{"formula": "alpha-cristobalite SiO2 (101) surface carrying 4.9 × 10¹⁴ single silanols/cm²", "case": "band of the Hf-C stretch of CH bonded to two C and Hf (mixed with the skeletal bend at CH bonded to two C and Hf; 2 modes per cell) at the reacting site after the step O-H* + HfCp2Me2 → O-Hf(C5H5)2Me* + CH4, 1.6 nm² cell", "xc": "rev-vdW-DF2", "remark": "the product may have lower forms", "avg. bond length (stretching bonds) [Å]": 2.506}